With DFT (PBEsol), we obtain for the band of the antisymmetric N-H stretch of hydrogen-bonded NH2 bonded to Ga (one mode per cell) at the reacting site after the step N-H* + SiMe3(NMe2) → N-SiMe3* + HNMe2 on GaN(10-10) passivated with one NH2 group on every outermost Ga and one H atom on every outermost N (simulation cell of 1.0 nm²) (remark: another conformer than in r2SCAN+rVV10; the product may have lower forms) a mean length of the stretching bonds of 1.026 Å.
With ωB97X-D3(BJ), we obtain for the gas-phase insertion Ga(CH3)3 + SiHCl → Ga(SiHClCH3)(CH3)2 a Ga-C distance (reacting bond in the first reactant) of 1.97 Å, a Ga-C Mayer bond order (reacting bond in the first reactant) of 1.03 and a Hirshfeld charge on the Ga in the first reactant of 0.52 e.
With hybrid DFT (HSE06), we obtain for the Ir_Mg defect in rutile magnesium difluoride [#136] (remark: spin-orbit coupling matters here, and is left out; less sure for a partly filled d or f shell; the host's gap may be too narrow) a transition level above valence band (-1/-2) of 8.71 eV and a transition level below conduction band (-1/-2) of 0.76 eV.
With LAK on r2SCAN geometries, we obtain for an O atom (bonded to 3 In and 1 Zn at 1.91 to 2.64 Å) in amorphous In-Zn oxide (In:Zn = 2:1) (defect-free, quenched sample 6) (remark: such values missed their lab check; a learned potential made the glass) a quadrupole coupling C_Q of ¹⁷O of 3.34 MHz.
Calculations on H2* splitting into 2 H* on Ru(10-15) precovered with 2.4 Me-amd per nm² (1.69 nm² cell, Me-amd: N,N'-dimethylacetamidinate) with harmonic transition-state theory on optB88-vdW//rev-vdW-DF2 (remark: the same calculation in rev-vdW-DF2 missed its lab check on clean surfaces' barriers) yield a log10 of the backward rate constant in s⁻¹ (300 °C, per site at unit coverages) of 4.1.
With DFT (r2SCAN), we obtain for an In atom (neighbours O at 2.10, 2.11, 2.15, 2.29 and 2.42 Å; H at 1.90 Å; nearest metal In at 3.15 Å; 1.9 Å from the defect) at an O vacancy holding two H (charge 0; as two H on metals; the missing O was bonded to 2 In and 2 Zn; nearest metals In at 2.2 Å, In at 2.2 Å, Zn at 2.4 Å, Zn at 3.1 Å and Zn at 3.1 Å) in amorphous In-Ga-Zn-O (In:Ga:Zn = 2:1:3) (remark: not checked against measurements; a learned potential made the glass; with the core hole its sign may differ) an initial-state In 1s binding-energy shift (relative to its element's mean in the defect-free film) of -0.21 eV and an initial-state In 1s binding-energy shift (relative to the same atom without the defect) of 0.09 eV.
With hybrid DFT (HSE06), we obtain for the Cd_Al defect in wurtzite aluminium nitride (charge 0, spin 1/2, about C3v symmetry, nucleus: Al with 4 N at 1.89 to 1.92 Å, 7.14 Å from the atom with the most spin) a quadrupole coupling eQVzz/h of ²⁷Al of 2.27 MHz, a field-gradient asymmetry η of 0.00, a net spin on the atom (in its Voronoi cell) of 0.002 electrons and a net p spin on the atom (in its PAW sphere) of 0.001 electrons.
Calculations on Pca2₁ HfO2 with 12.5% Tm on cation sites, compensated by vacancies on 3.12% of O sites (stress-free boundary conditions, one quasirandom Hf28Tm4O62 simulation cell, whole-cell polarization switching that swaps polar and spacer layers) with r2SCAN+rVV10 (remark: not checked against measurements) yield a switching barrier of 50.3 meV per formula unit, an energy of the reversed state relative to the start, with the dopants left in place of 38.7 meV per formula unit and a spontaneous polarization (half the charge switched along c) of 44.1 μC/cm².
With r2SCAN-D4/SMD//B3LYP-D4, we obtain for the aqueous cleavage of the Si-Si bond of SiF-Si under the dimer of a nine-atom cage cut from Si(100) and capped with H (a cluster model of silicon) by water (microsolvated by 3 additional waters, in pure water, associative channel, not the lowest located) (remark: this method missed its lab check; rough, as a constrained structure stands in for a saddle) a Gibbs energy barrier at 25 °C (largest rise from the reactants or any minimum reached first) of 84.3 kJ/mol.
Calculations on a Li_i-B_Si pair in quartz (silicon(IV) oxide) [#154] (charge +1, spin 1/2, about C1 symmetry, nucleus: O with 2 Si at 1.60 to 1.62 Å, 2.61 Å from the atom with the most spin) with hybrid DFT (HSE06) yield an isotropic ¹⁷O hyperfine coupling a of -3.63 MHz, an axial ¹⁷O hyperfine coupling b (A∥ = a + 2b) of -3.68 MHz, a quadrupole coupling eQVzz/h of ¹⁷O of -5.23 MHz, a field-gradient asymmetry η of 0.26, a net spin on the atom (in its Voronoi cell) of 0.017 electrons and a net s spin on the atom (in its PAW sphere) of 0.001 electrons.
With r2SCAN+rVV10, we obtain for the band of the umbrella of CH3 bonded to N (mixed with the antisymmetric deformation of CH3 bonded to N; antisymmetric deformation of CH3 bonded to Si; 2 modes per cell) at the reacting site after the step SiMe3(NMe2) → SiMe3* + NMe2* on bare monoclinic ZrO2(-111) (1.3 nm² cell) (remark: such values missed their lab check in r2SCAN+rVV10; the product may have lower forms) a harmonic wavenumber of the band's lowest mode of 1424 cm-1 and a harmonic wavenumber of the band's highest mode of 1449 cm-1.
Calculations on an antiparallel bilayer of H-WTe2 on GaS midway between AbbA BaB and AbbA CbC stacking (stacking sequence read from the bottom up, capital letters denote anions, lattice-matched by strain) with optB86b-vdW (remark: not checked against measurements) yield an electrostatic potential step (vacuum above minus below) of 13.0 mV.